First-principles data

Q: What does PBE0-D3(BJ)/SMD//B3LYP-D4 give for Si–Si bond breaking by F⁻ attack on SiF3-SiH3 in water (cluster model for Si) (3 additional explicit H₂O, etchant at 1 mol L⁻¹, associative reaction path) (remark: this method missed its lab check; the change with temperature is unreliable)?
A: The log10 of the Eyring rate constant per bond (s⁻¹) at 80 °C and 1 M etchant is 1.3.